Simulation summary

Compound, System, Functional, Remark, Shortest bond length between an C atom of the adsorbate and an Hf atom of the surface [Å], Largest-magnitude change in C-F bond length on adsorption (signed) [Å]
"CF2 adsorbate on chlorinated P2_1/c HfO2(-111), 2.3 terminal and 6.9 bridging Cl nm⁻²", "molecular adsorption, coverage 0.76 nm⁻²", r2SCAN+rVV10, "at best metastable, as a reacted form is lower in r2SCAN+rVV10", 2.41, -0.012